| Compound | Functional | Remark | 0 K thermochemical limit for the reaction [eV] |
|---|---|---|---|
| gas-phase dissociative ionization e⁻ + Nb(iPr)Cl4 → NbCl4 + iPr⁺ + 2 e⁻ | r2SCAN-D4//ωB97X-D3(BJ) | not checked against measurements | 8.79 |